Relaxed structures from a DFT study of interstitial O near the interface of SiO2 on 4H-SiC(1-100)

They can include metastable forms and reference structures, such as a clean host or a free molecule. Learned potentials proposed many of the starting structures, and made any amorphous part.

A periodic cell (C80H4O70Si112, charge -1, net moment 1 μB), relaxed in r2SCAN:
266
Lattice="12.3112 0 0 0 10.0772 0 -0.1149 0.7693 25.09" pbc="T T T"
C 1.47 7.198 0.241
C 4.663 7.284 0.183
H 3.033 10.063 0.21
Si 1.495 5.3 0.331
C 10.592 7.025 0.298
Si 10.605 5.136 0.393
C 7.69 4.799 0.61
O 7.602 7.478 0.697
Si 3.031 2.856 1.136
Si 3.059 7.773 1.141
Si 12.214 7.755 1.149
Si 6.117 2.694 1.23
Si 12.276 2.678 1.176
C 6.281 4.541 1.212
C 12.231 4.566 1.163
C 3.047 4.706 1.183
Si 9.123 7.817 1.223
Si 6.106 7.867 1.245
C 12.209 9.641 1.211
C 3.025 9.651 1.23
C 9.186 9.688 1.247
Si 9.163 2.688 1.302
C 9.035 4.533 1.268
C 6.125 9.722 1.252
C 1.514 2.111 2.041
C 4.531 2.139 2.049
Si 1.479 0.215 2.054
Si 10.72 0.207 2.135
Si 4.552 0.254 2.075
C 10.743 2.097 2.117
Si 7.651 0.214 2.159
C 7.636 2.077 2.156
Si 3.047 5.264 2.921
C 12.252 7.119 2.934
C 3.038 7.16 2.941
Si 6.109 5.236 2.952
Si 9.158 5.233 3.005
Si 12.258 5.216 2.952
C 6.092 7.144 2.979
C 9.191 7.135 2.977
Si 1.499 2.733 3.824
Si 4.553 2.742 3.83
C 4.566 4.623 3.847
Si 1.491 7.763 3.819
Si 4.559 7.774 3.849
C 1.481 9.654 3.842
Si 7.644 2.733 3.889
Si 10.735 2.725 3.871
C 1.496 4.621 3.85
C 7.635 4.622 3.901
C 10.722 4.609 3.864
Si 10.73 7.75 3.854
Si 7.645 7.753 3.867
C 7.654 9.638 3.906
C 10.727 9.639 3.892
C 4.568 9.667 3.854
Si 3.024 0.209 4.726
Si 6.103 0.209 4.744
Si 12.271 0.204 4.747
C 3.023 2.103 4.728
C 6.095 2.102 4.734
C 12.275 2.1 4.742
Si 9.195 0.201 4.77
C 9.197 2.098 4.765
Si 1.493 5.243 5.621
Si 4.571 5.247 5.612
Si 7.651 5.246 5.649
Si 10.733 5.242 5.631
C 1.495 7.14 5.62
C 4.572 7.144 5.63
C 7.661 7.136 5.644
C 10.737 7.133 5.637
Si 3.028 2.725 6.492
Si 6.11 2.725 6.492
Si 9.204 2.725 6.528
Si 12.27 2.725 6.508
C 3.037 4.614 6.52
C 6.104 4.612 6.511
C 9.203 4.612 6.532
C 12.264 4.613 6.529
Si 3.036 7.76 6.51
Si 6.119 7.764 6.507
Si 9.202 7.761 6.521
Si 12.272 7.759 6.519
C 3.03 9.649 6.51
C 9.205 9.649 6.541
C 12.272 9.647 6.526
C 6.118 9.65 6.518
C 1.487 2.095 7.388
C 4.573 2.095 7.359
C 7.654 2.098 7.388
C 10.745 2.104 7.43
Si 1.496 10.28 7.398
Si 4.575 10.277 7.379
Si 7.661 10.281 7.399
Si 10.745 10.283 7.42
Si 3.048 5.238 8.298
Si 6.115 5.24 8.267
Si 9.208 5.243 8.297
Si 12.261 5.241 8.304
C -0.039 7.134 8.311
C 3.051 7.133 8.299
C 6.139 7.132 8.277
C 9.21 7.136 8.3
Si 1.485 2.712 9.149
Si 4.587 2.72 9.106
C 7.652 4.61 9.133
C 4.592 9.631 9.148
Si 7.658 2.723 9.151
Si 10.749 2.727 9.212
C 1.492 4.601 9.169
C 4.603 4.608 9.195
C 10.727 4.618 9.241
Si 4.616 7.747 9.162
Si 1.51 7.758 9.178
Si 7.672 7.763 9.173
Si 10.732 7.763 9.202
C 1.499 9.644 9.18
C 7.675 9.648 9.173
C 10.753 9.652 9.2
C 3.049 2.062 9.943
C 6.104 2.084 9.991
Si 3.058 10.242 10.027
Si 6.125 10.277 10.021
C -0.016 2.107 10.131
C 9.192 2.094 10.051
Si -0.024 10.282 10.099
Si 9.213 10.289 10.066
Si 1.499 5.247 10.923
Si 7.652 5.247 10.876
C 4.667 7.125 10.947
Si 4.653 5.231 11
Si 10.725 5.269 11.038
C 1.524 7.138 10.959
C 7.684 7.145 10.955
C 10.72 7.162 11.008
Si 3.04 2.713 11.637
Si 6.069 2.685 11.743
Si 9.211 2.697 11.822
C 3.044 4.601 11.766
C 9.127 4.575 11.81
Si 3.118 7.713 11.792
Si -0.027 7.77 11.832
Si 6.177 7.809 11.844
C 3.08 9.582 11.809
C 6.139 9.684 11.791
Si -0.01 2.763 11.938
C 6.21 4.56 11.889
C -0.021 4.654 11.911
Si 9.186 7.827 11.876
C -0.013 9.634 11.892
C 9.223 9.704 11.854
C 4.516 2.099 12.624
C 1.614 2.063 12.669
C 7.606 2.12 12.665
C 10.741 2.097 12.733
Si 1.572 10.235 12.692
Si 4.592 10.286 12.677
Si 7.653 10.329 12.702
Si 10.771 10.301 12.789
O 8.697 4.943 13.186
O 3.309 6.947 13.248
O 12.23 7.091 13.329
Si 3.017 5.356 13.464
O 6.394 7.478 13.468
O 9 7.552 13.502
Si 7.152 4.453 13.554
Si 0.12 5.487 13.577
H 10.678 2.479 13.761
O 7.303 2.839 13.919
O 2.119 2.534 13.975
H 4.622 9.826 14.082
Si 3.763 2.788 14.154
O 1.591 5.278 14.2
O 1.737 9.715 14.214
O 7.624 9.693 14.211
O 4.018 4.415 14.346
Si 7.679 8.059 14.328
O 10.854 9.815 14.348
O 11.436 4.906 14.687
O 6.65 5.125 14.902
O 4.183 2.103 15.53
O 2.851 7.759 15.739
Si 1.796 8.996 15.653
O 7.704 7.715 15.902
O 0.281 8.484 15.941
Si 11.24 9.383 15.861
Si 11.351 4.634 16.273
Si 6.124 5.171 16.426
O 10.996 3.07 16.491
O 5.116 6.442 16.512
O 10.011 8.634 16.546
O 2.288 10.122 16.718
O 11.57 0.593 16.758
O 10.115 5.535 16.753
Si 4.013 7.553 16.865
Si 4.181 2.872 16.957
O 5.484 3.799 16.994
O 2.964 3.924 17.134
O 0.429 4.927 17.092
O 4.622 9.062 17.15
Si 8.583 8.264 17.184
O 7.436 5.238 17.322
Si 11.739 2.001 17.454
O 0.974 2.429 17.637
Si 3.554 10.181 17.737
Si 1.513 3.947 17.831
Si 8.921 5.491 17.839
O 7.813 9.533 17.858
O 4.135 1.603 17.971
O 3.237 7.123 18.224
O 8.816 7.071 18.286
O 9.294 4.207 18.77
O 11.14 2.029 18.937
O 3.065 9.622 19.179
Si 8.073 10.179 19.345
O 7.979 1.761 19.395
O 1.713 4.319 19.385
O 9.637 9.761 19.538
Si 3.309 8.055 19.557
Si 8.667 3.185 19.903
O 4.813 7.924 20.091
O 11.785 8.179 20.268
O 7.016 9.46 20.38
Si 11.263 2.122 20.549
O 2.132 7.565 20.513
O 7.685 4.234 20.641
Si 10.693 9.325 20.687
Si 1.155 4.336 20.91
O 7.022 6.828 20.858
O 9.826 2.751 20.96
Si 6.142 8.184 20.965
O 0.132 3.086 21.069
O 0.369 5.753 21.088
Si 0.637 7.353 21.078
O 11.479 10.691 21.105
Si 7.841 5.583 21.537
O 9.372 6.167 21.841
O 9.699 8.773 21.812
O 2.386 4.132 21.962
O 5.543 8.41 22.462
O 0.624 7.959 22.562
Si 9.443 7.533 22.796
O 7.178 5.131 22.92
O 2.973 8.981 23.14
Si 2.723 4.534 23.51
O 7.998 7.508 23.492
Si 4.535 8.974 23.612
O 4.057 5.455 23.67
Si 1.43 8.816 23.659
O 0.772 10.326 23.711
O 4.995 10.546 23.742
O 7.646 0.835 23.942
O 10.473 0.845 23.926
O 1.417 5.427 23.915
O 10.537 7.989 23.945
H 10.426 5.439 24.078
Si 7.022 6.278 24.09
Si 11.969 1.045 24.589
Si 6.172 1.136 24.627
O 2.861 3.285 24.582
Si 9.065 1.206 24.664
O 6 2.747 24.823
O 12.183 2.666 24.788
O 9.064 2.827 24.88
Si 4.845 6.173 24.986

A periodic cell (C80H4O70Si112, charge -2), relaxed in r2SCAN:
266
Lattice="12.3112 0 0 0 10.0772 0 -0.1149 0.7693 25.09" pbc="T T T"
H 2.939 9.93 0.198
Si 4.437 5.228 0.333
Si 1.417 5.266 0.339
C 1.416 7.161 0.286
Si 10.659 5.113 0.398
Si 7.467 5.26 0.424
C 10.704 6.982 0.423
Si 5.885 7.909 0.372
C 4.403 6.974 0.523
Si 8.996 7.744 0.953
C 6.033 9.724 0.972
Si 12.232 2.621 1.194
Si 2.944 2.729 1.153
Si 6.048 2.675 1.188
C 5.985 4.481 1.165
C 9.072 4.541 1.194
C 12.234 4.502 1.199
C 2.918 4.583 1.248
C 7.223 7.016 1.193
Si 2.972 7.684 1.219
Si 12.212 7.719 1.236
C 2.958 9.573 1.236
C 9.111 9.648 1.154
C 12.161 9.6 1.227
Si 9.116 2.692 1.251
Si 7.564 0.133 2.015
Si 4.529 0.175 1.966
C 4.485 2.058 2.013
Si 1.431 0.146 2.069
Si 10.635 0.145 2.1
C 1.456 2.031 2.069
C 7.579 2.035 2.091
C 10.678 2.054 2.101
C 6.367 6.988 2.784
Si 6.106 5.144 2.919
Si 3.008 5.214 2.978
Si 9.175 5.221 2.959
Si 12.26 5.17 2.975
C -0.012 7.068 2.998
C 3.007 7.094 3.017
C 9.284 7.09 2.957
Si 4.666 7.698 3.656
Si 1.481 2.668 3.836
Si 4.542 2.671 3.796
Si 7.636 2.66 3.841
C 7.646 4.534 3.849
C 4.558 4.56 3.839
Si 7.756 7.681 3.8
Si 10.75 7.696 3.846
C 4.596 9.594 3.759
C 7.639 9.577 3.81
Si 10.712 2.673 3.853
C 1.481 4.553 3.885
C 10.715 4.554 3.857
Si 1.501 7.709 3.884
C 1.471 9.597 3.856
C 10.713 9.591 3.869
Si 12.252 0.155 4.731
C 3.024 2.037 4.713
C 6.088 2.038 4.701
C 9.179 2.037 4.743
C 12.254 2.048 4.739
Si 3.044 10.213 4.676
Si 6.111 10.217 4.678
Si 9.174 10.22 4.715
C 4.633 7.095 5.531
Si 1.491 5.197 5.639
Si 4.585 5.2 5.585
Si 7.658 5.194 5.598
Si 10.732 5.201 5.616
C 7.688 7.087 5.613
C 10.756 7.09 5.649
C 1.501 7.088 5.668
Si 3.035 2.677 6.471
Si 6.112 2.675 6.455
Si 9.197 2.677 6.499
Si 12.262 2.681 6.496
C 3.047 4.57 6.516
C 6.113 4.562 6.484
C 9.201 4.566 6.512
C 12.258 4.568 6.533
Si 3.08 7.711 6.459
Si 6.146 7.714 6.454
Si 9.213 7.713 6.503
Si 12.275 7.716 6.532
C 3.049 9.6 6.476
C 6.126 9.603 6.476
C 9.198 9.603 6.509
C 12.268 9.604 6.518
C 4.58 2.052 7.339
Si 4.588 10.233 7.343
C 1.489 2.055 7.371
C 7.651 2.054 7.367
C 10.738 2.063 7.418
Si 1.504 10.236 7.367
Si 7.661 10.237 7.365
Si 10.737 10.242 7.396
Si 6.12 5.205 8.236
Si 3.054 5.204 8.287
Si 9.207 5.208 8.275
Si 12.258 5.207 8.298
C 3.074 7.098 8.273
C 6.147 7.097 8.25
C 9.214 7.102 8.297
C 12.271 7.099 8.326
Si 1.485 2.682 9.129
Si 4.591 2.687 9.08
Si 7.658 2.69 9.123
C 7.652 4.579 9.115
Si 4.629 7.715 9.14
C 4.597 9.6 9.126
Si 10.746 2.697 9.193
C 1.489 4.573 9.17
C 4.608 4.576 9.183
C 10.726 4.589 9.236
Si 1.521 7.726 9.154
Si 7.674 7.731 9.158
Si 10.73 7.732 9.203
C 1.503 9.613 9.161
C 7.676 9.616 9.155
C 10.751 9.621 9.189
C 3.051 2.033 9.922
C 6.106 2.056 9.97
C 9.19 2.064 10.033
Si 3.062 10.213 10.005
Si 6.126 10.249 9.995
C -0.016 2.087 10.121
Si -0.025 10.259 10.082
Si 9.213 10.259 10.051
Si 1.486 5.228 10.926
Si 7.65 5.226 10.851
C 1.526 7.119 10.943
C 4.671 7.106 10.94
Si 4.652 5.213 10.984
Si 10.721 5.251 11.031
C 7.683 7.125 10.959
C 10.714 7.143 11.024
Si 3.04 2.696 11.608
Si 6.07 2.671 11.713
Si 9.21 2.681 11.793
C 3.038 4.581 11.753
C 9.126 4.556 11.782
Si 3.116 7.69 11.777
Si -0.021 7.761 11.82
Si 6.176 7.795 11.846
C 3.076 9.562 11.8
C 6.139 9.669 11.771
Si -0.013 2.755 11.931
C 6.211 4.544 11.872
Si 9.177 7.81 11.896
C -0.017 9.624 11.889
C 9.224 9.688 11.853
C -0.043 4.65 11.951
C 1.617 2.058 12.648
C 4.519 2.085 12.591
C 7.606 2.115 12.634
C 10.736 2.091 12.72
Si 1.57 10.235 12.676
Si 4.592 10.272 12.654
Si 7.65 10.33 12.671
Si 10.768 10.297 12.797
O 8.711 4.937 13.157
O 3.292 6.916 13.232
O -0.044 7.115 13.333
Si 7.168 4.441 13.526
Si 2.995 5.328 13.452
O 6.383 7.509 13.487
O 8.973 7.572 13.538
Si 0.092 5.515 13.634
H 10.663 2.479 13.745
O 7.316 2.829 13.895
O 2.134 2.522 13.954
Si 3.779 2.776 14.118
H 4.624 9.825 14.062
O 1.574 5.242 14.212
O 7.61 9.744 14.196
O 1.712 9.795 14.225
O 4.021 4.404 14.324
Si 7.656 8.116 14.355
O 10.852 9.878 14.387
O 11.392 5.138 14.838
O 6.7 5.126 14.878
O 4.244 2.096 15.483
O 2.819 7.814 15.643
Si 1.791 9.071 15.657
Si 11.216 9.471 15.917
O 7.658 7.888 15.96
O 0.276 8.605 15.998
Si 11.335 4.738 16.404
Si 6.133 5.209 16.382
O 5.086 6.446 16.372
O 11.011 3.152 16.477
O 10.012 8.652 16.575
Si 4.008 7.575 16.73
O 2.336 10.15 16.751
O 11.462 0.672 16.867
Si 4.223 2.873 16.905
O 5.496 3.841 16.966
O 4.679 9.066 16.977
O 2.947 3.852 17.056
O 10.127 5.52 17.129
O 0.457 4.965 17.169
Si 8.554 8.449 17.236
O 7.423 5.355 17.299
Si 11.668 2.103 17.523
Si 3.677 10.178 17.68
O 0.919 2.461 17.754
O 4.241 1.606 17.919
Si 1.551 3.955 17.853
O 7.97 9.831 17.905
Si 8.798 5.642 18.053
O 3.208 7.161 18.08
O 8.674 7.255 18.361
O 10.998 2.3 18.973
O 3.361 9.587 19.148
O 8.884 4.527 19.232
O 1.904 4.373 19.368
Si 3.537 7.991 19.444
Si 8.199 10.367 19.47
O 5.12 7.616 19.646
O 9.756 9.912 19.642
O 8 1.938 19.828
O 11.998 8.392 20.309
O 7.193 9.398 20.318
Si 8.565 3.452 20.438
O 2.38 7.61 20.485
Si 11.286 2.347 20.578
Si 6.103 8.266 20.789
Si 10.876 9.512 20.757
Si 1.291 4.463 20.873
O 0.204 3.281 21.002
O 0.526 5.896 20.977
Si 0.858 7.484 21.045
O 11.625 0.845 21.074
O 9.928 2.991 21.187
O 7.763 4.432 21.519
O 6.786 6.984 21.513
O 4.93 9.109 21.526
O 2.48 4.206 21.96
O 9.969 9.016 21.966
Si 7.732 5.906 22.32
O 9.199 6.613 22.383
O 0.885 7.978 22.552
Si 4.605 9.517 23.043
Si 9.598 8.011 23.161
O 3.047 9.204 23.319
O 4.915 1.014 23.355
Si 2.733 4.499 23.551
Si 1.505 8.851 23.748
O 0.753 10.317 23.733
O 7.62 1.032 23.776
O 5.848 8.813 23.807
O 10.456 0.85 23.903
O 1.42 5.399 23.923
O 4.084 5.354 23.867
O 7.267 5.774 23.873
H 10.567 5.417 24.09
O 10.943 7.976 24.082
O 8.498 8.464 24.238
Si 6.124 1.326 24.411
Si 11.935 1.007 24.606
Si 9.022 1.22 24.597
O 2.771 3.213 24.59
O 6.008 2.912 24.731
O 12.16 2.627 24.805
O 9.079 2.845 24.832

A periodic cell (C80H4O70Si112, charge +2), relaxed in HSE06:
266
Lattice="12.3112 0 0 0 10.0772 0 -0.1149 0.7693 25.09" pbc="T T T"
Si 4.572 5.242 0.185
C 1.455 7.156 0.229
C 4.66 7.157 0.177
H 3.022 10.008 0.189
Si 1.464 5.269 0.307
C 10.638 6.969 0.309
Si 10.621 5.084 0.403
O 7.502 7.322 0.557
C 7.678 4.863 0.667
Si 3.009 2.765 1.121
C 6.292 4.53 1.082
Si 3.02 7.735 1.144
Si 6.116 2.607 1.214
Si 12.267 2.616 1.161
C 8.965 4.476 1.238
C 12.239 4.511 1.159
C 3.057 4.659 1.197
Si 12.23 7.719 1.191
Si 9.168 7.798 1.194
C 3.022 9.605 1.211
C 9.148 9.64 1.217
C 12.195 9.598 1.204
C 6.118 9.652 1.233
Si 9.133 2.596 1.315
Si 6.014 7.817 1.272
C 1.505 2.065 2.027
C 4.529 2.102 2.026
Si 1.469 0.164 2.057
Si 4.541 0.202 2.075
Si 10.705 0.157 2.13
C 10.72 2.058 2.099
Si 7.628 0.152 2.165
C 7.608 2.024 2.154
C 3.026 7.117 2.93
C 9.165 7.085 2.919
C 12.251 7.076 2.945
Si 3.025 5.231 2.967
Si 6.11 5.197 2.994
Si 9.137 5.191 3.038
Si 12.254 5.179 2.956
C 6.083 7.091 2.964
Si 1.487 2.684 3.826
Si 4.541 2.687 3.836
C 1.485 4.575 3.837
C 4.563 4.576 3.824
C 10.704 4.566 3.831
Si 1.479 7.728 3.841
C 1.47 9.615 3.831
C 4.558 9.627 3.839
Si 7.627 2.671 3.906
Si 10.72 2.675 3.872
C 7.619 4.568 3.883
Si 4.538 7.738 3.862
Si 7.636 7.717 3.871
Si 10.722 7.713 3.851
C 7.64 9.593 3.894
C 10.707 9.599 3.872
Si 3.009 0.168 4.732
Si 12.256 0.164 4.747
C 3.012 2.062 4.711
C 6.079 2.058 4.723
C 9.182 2.055 4.749
C 12.26 2.061 4.72
Si 6.088 0.165 4.754
Si 9.184 0.158 4.776
Si 1.48 5.209 5.629
Si 4.562 5.212 5.624
Si 10.715 5.209 5.631
C 1.484 7.102 5.613
C 4.56 7.105 5.616
C 7.648 7.094 5.623
C 10.714 7.096 5.613
Si 7.635 5.208 5.665
Si 3.013 2.687 6.493
Si 6.094 2.685 6.499
Si 9.191 2.686 6.531
Si 12.254 2.689 6.505
C 3.024 4.577 6.501
C 6.089 4.574 6.495
C 9.188 4.575 6.509
C 12.247 4.578 6.503
Si 3.022 7.727 6.518
Si 6.106 7.73 6.51
Si 9.188 7.728 6.525
Si 12.255 7.726 6.519
C 3.016 9.614 6.496
C 6.105 9.614 6.506
C 9.191 9.613 6.527
C 12.255 9.613 6.508
C 4.557 2.061 7.341
C 1.471 2.063 7.367
C 7.64 2.064 7.368
C 10.732 2.071 7.411
Si 1.479 10.248 7.397
Si 4.559 10.244 7.38
Si 7.648 10.248 7.4
Si 10.731 10.251 7.421
Si 3.031 5.209 8.3
Si 6.098 5.211 8.268
Si 9.194 5.215 8.295
Si 12.242 5.213 8.299
C 3.037 7.103 8.286
C 6.125 7.101 8.263
C 9.194 7.106 8.285
C 12.252 7.104 8.292
Si 1.466 2.685 9.142
Si 4.57 2.692 9.099
Si 7.645 2.695 9.143
C 7.638 4.582 9.107
C 4.575 9.602 9.132
Si 10.737 2.7 9.207
C 1.47 4.574 9.151
C 4.585 4.581 9.178
C 10.713 4.592 9.221
Si 1.491 7.732 9.169
Si 4.601 7.72 9.163
Si 7.657 7.736 9.173
Si 10.714 7.737 9.203
C 1.48 9.617 9.163
C 7.663 9.62 9.158
C 10.739 9.625 9.187
C 3.03 2.034 9.917
C 6.09 2.058 9.962
C 9.179 2.068 10.026
Si 3.041 10.216 10.02
Si 6.109 10.253 10.007
C -0.031 2.086 10.116
Si -0.04 10.261 10.099
Si 9.201 10.264 10.062
Si 1.47 5.226 10.921
Si 7.635 5.226 10.858
C 1.503 7.117 10.935
C 4.652 7.103 10.938
C 7.668 7.124 10.945
Si 4.634 5.21 10.994
Si 10.707 5.248 11.03
C 10.698 7.141 10.999
Si 3.021 2.691 11.616
Si 6.054 2.667 11.718
C 3.02 4.58 11.741
Si 9.197 2.678 11.8
C 9.11 4.555 11.783
Si 3.096 7.689 11.78
Si -0.042 7.758 11.814
Si 6.163 7.797 11.842
C 3.063 9.56 11.79
C 6.125 9.669 11.766
C 9.211 9.689 11.844
Si -0.022 2.746 11.936
C 6.195 4.54 11.857
C -0.051 4.641 11.918
Si 9.163 7.813 11.882
C -0.03 9.62 11.884
C 4.502 2.083 12.582
C 7.592 2.115 12.636
C 1.606 2.044 12.662
C 10.724 2.085 12.713
Si 1.561 10.216 12.688
Si 4.577 10.272 12.652
Si 7.636 10.327 12.675
Si 10.756 10.292 12.795
O 8.687 4.934 13.132
O 3.27 6.92 13.229
O 12.234 7.097 13.308
Si 2.983 5.33 13.447
Si 7.15 4.438 13.52
O 6.376 7.498 13.464
O 8.963 7.559 13.507
Si 0.085 5.501 13.596
H 10.653 2.471 13.739
O 2.123 2.515 13.94
O 7.302 2.827 13.871
Si 3.764 2.776 14.118
H 4.613 9.822 14.057
O 1.559 5.24 14.183
O 1.736 9.691 14.203
O 7.6 9.72 14.186
O 4.005 4.401 14.305
Si 7.65 8.095 14.332
O 10.844 9.849 14.366
O 11.384 5.061 14.759
O 6.655 5.124 14.854
O 4.234 2.099 15.478
Si 1.782 9.012 15.661
O 2.81 7.754 15.777
O 7.664 7.826 15.925
Si 11.212 9.434 15.89
O 0.259 8.549 15.971
Si 11.36 4.691 16.327
O 11.031 3.111 16.43
Si 6.136 5.189 16.376
O 5.123 6.453 16.436
O 9.98 8.686 16.577
O 2.309 10.146 16.7
O 11.511 0.631 16.822
Si 4.04 7.565 16.826
Si 4.226 2.874 16.9
O 5.506 3.825 16.966
O 2.975 3.884 17.048
O 10.159 5.503 17.008
O 0.468 4.941 17.104
O 4.649 9.077 17.077
Si 8.541 8.36 17.21
O 7.454 5.286 17.257
Si 11.72 2.065 17.445
O 0.961 2.44 17.678
Si 3.603 10.204 17.676
Si 1.558 3.941 17.79
O 4.196 1.614 17.92
Si 8.854 5.569 17.944
O 7.834 9.641 17.961
O 3.386 7.134 18.252
O 8.732 7.162 18.314
O 11.069 2.231 18.912
O 9.015 4.413 19.086
O 3.163 9.653 19.141
O 1.851 4.338 19.332
Si 8.136 10.27 19.442
Si 3.447 8.111 19.533
O 7.985 1.841 19.641
O 9.707 9.853 19.587
O 4.931 8.028 20.143
O 12.026 8.316 20.089
Si 8.626 3.275 20.187
Si 11.32 2.254 20.504
O 7.149 9.505 20.53
O 2.319 7.621 20.551
Si 10.924 9.432 20.553
Si 1.255 4.404 20.821
O 7.136 6.874 20.904
O 11.648 0.737 20.99
O 0.198 3.203 21.024
O 0.489 5.835 20.974
Si 0.785 7.426 20.957
Si 6.246 8.232 21.011
O 9.914 2.831 21.075
O 7.715 4.202 21.223
Si 7.834 5.712 21.774
O 10.127 8.759 21.772
O 2.469 4.188 21.924
O 9.4 6.188 22.076
O 0.655 7.965 22.475
O 5.661 8.314 22.569
Si 9.783 7.619 22.779
O 7.043 5.804 23.241
O 2.985 8.903 23.16
Si 2.752 4.5 23.477
O 8.405 7.941 23.578
Si 1.418 8.775 23.621
Si 4.536 8.888 23.598
O 0.78 10.286 23.717
O 4.114 5.399 23.783
O 4.976 10.457 23.762
O 7.63 0.799 23.923
O 10.46 0.795 23.928
O 1.466 5.408 23.906
O 10.838 7.892 24.011
H 10.386 5.373 24.103
Si 7.521 6.859 24.358
Si 11.964 0.997 24.574
Si 6.159 1.074 24.603
Si 9.049 1.173 24.631
O 2.856 3.258 24.565
O 12.167 2.615 24.78
O 5.989 2.686 24.808
O 9.029 2.792 24.876
